With r²SCAN+rVV10, we obtain for C20H34N2NiO4P2S4 [P-1] an electron effective mass of 32.00 m_e.